crystal	method	ΔE_ads (molecularly adsorbed CH4, this calculation's functional) [eV]
(001) monoclinic aluminum niobate surface	r2SCAN	-0.08